{"formula": "substrate-free HfO₂ film 6 cation layers thick, cut parallel to the (100) plane of the monoclinic P21/c crystal", "case": "clean slab with optimized in-plane lattice vectors, areas as cleaved", "xc": "r²SCAN+rVV10", "remark": "not checked against measurements", "out-of-plane distance between metal-ion layers 1 and 2, numbered from each free surface and averaged over the two [Å]": 2.194, "out-of-plane distance between metal-ion layers 2 and 3, numbered from each free surface and averaged over the two [Å]": 2.790, "out-of-plane distance between metal-ion layers 3 and 4, numbered from each free surface and averaged over the two [Å]": 2.238}
{"formula": "substrate-free ZrO₂ film 2 cation layers thick, cut parallel to the (1̄11) plane of the monoclinic P21/c crystal", "case": "clean slab with optimized in-plane lattice vectors, areas as cleaved", "xc": "r²SCAN+rVV10", "remark": "not checked against measurements", "out-of-plane distance between metal-ion layers 1 and 2, numbered from each free surface and averaged over the two [Å]": 3.241}
{"formula": "polar o-phase (Pca21) Hf₀.₅Zr₀.₅O₂ (010) film with 6 layers of metal ions and vacuum on both sides", "case": "c as the polar axis, Hf layers alternating with Zr layers, each surface carrying 1 adsorbed HCl per 27 Å²", "xc": "r²SCAN+rVV10", "remark": "not checked against measurements", "out-of-plane distance between metal-ion layers 1 and 2, numbered from each free surface and averaged over the two [Å]": 2.321, "out-of-plane distance between metal-ion layers 2 and 3, numbered from each free surface and averaged over the two [Å]": 2.700, "out-of-plane distance between metal-ion layers 3 and 4, numbered from each free surface and averaged over the two [Å]": 2.334}